Calculations on Bi2O6Ru [C2/m] with r2SCAN+SOC yield a D(E) averaged from about 0.4 eV below to about 0.4 eV above EF of 0.281 states/eV per atom.

Calculations on Si_Sb in half-Heusler RuSbZr (1 in 8) with PET-MAD-S 1.6 (machine-learned potential) yield a substitution energy of 0.97 eV.

With HSE06, we obtain for the (010) surface of BaCuScTe3 [P21/m] (8.5 Å film) an electron affinity of 3.09 eV.

Calculations on La_Ti (7-fold site) in Se4Ti5 [I4/m] (20% La) with PBEsol yield a D(E) averaged from about 0.4 eV below to about 0.4 eV above EF of 0.882 states/eV per atom.

With r2SCAN, we obtain for Cu substituting for Cd in Mg3CdO4 [Pmn21] (1 in 4) a total spin magnetic moment of the cell of 1 Bohr magnetons and a largest local magnetic moment (spin contribution) of 0.696 Bohr magnetons.

With PBEsol, we obtain for CuH2K [C2/m] a V/N of 15.5 Å^3/atom.

With HSE06, we obtain for Nb_Pt in L12 Fe3Pt [Pm-3m] (1 in 8) a D(E) averaged from about 0.4 eV below to about 0.4 eV above EF of 0.394 states/eV per atom, a spin polarization near the Fermi level of -53.07 %, a total spin magnetic moment of the cell of 74.11 Bohr magnetons and a largest local magnetic moment (spin contribution) of 3.207 Bohr magnetons.

With PBEsol, we obtain for Pd substituting for Ni in ZrNi3S3 [R-3] (1 in 12) an a-axis lattice constant of 6.285 Å, a c lattice constant of 17.99 Å, a mean dopant–neighbour distance over the 4 closest atoms of 2.370 Å and a volumetric strain based on volume per atom of 1.623 %.